Simulation summary

[r2SCAN meta-GGA] Ti2AlN (P63/mmc), Cl migration by the interstitial mechanism, at the highest saddle for diffusion in three dimensions, Cl next to 3 Ti and 3 Al, host N displaced off the lattice sites: net Bader charge of chlorine = -1.38 e, volume of the Cl atom's Bader basin = 17.8 Å3